Simulation summary

| crystal | space group | system | method | remark | isotropic hyperfine parameter a(⁶⁹Ga) [MHz] | b(⁶⁹Ga) (axial hf term, A∥ = a + 2b) [MHz] |
|---|---|---|---|---|---|---|
| α-GaN | - | Ni_i, charge +1, spin 1/2, about Cs symmetry, nucleus: Ga with 4 N at 1.89 to 2.05 Å and 1 Ni at 2.42 Å, 2.42 Å from the atom with the most spin | PBEsol on HSE06 geometries | the isotropic part lacks core polarization | -17.8 | -0.67 |
| β-Ga2O3 | C2/m | interstitial O, charge +1, spin 1/2, about C1 symmetry, nucleus: Ga with 4 O at 1.83 to 1.88 Å, 2.84 Å from the atom with the most spin | DD-PBE0 on HSE06 geometries | the isotropic part lacks core polarization | -6.98 | 0.28 |
| monoclinic ZnGaInO4 | P2/m | v_Ga, Ga and Zn ordered in rows, charge -2, spin 1/2, about Cs symmetry, nucleus: Ga with 5 O at 1.82 to 2.18 Å, 3.92 Å from the atom with the most spin, mean of 2 alike | DD-PBE0 on HSE06 geometries | this charge is never the stable one; a lower, rearranged state exists; the state is in doubt; the isotropic part lacks core polarization | -5.08 | 0.74 |
| zinc-blende GaAs | - | v_As, charge 0, spin 1/2, about Cs symmetry, nucleus: Ga with 4 As at 2.45 to 2.46 Å, 4.14 Å from the atom with the most spin, mean of 2 alike | DD-PBE0 on HSE06 geometries | this charge is never the stable one; the isotropic part lacks core polarization | 146 | 5.85 |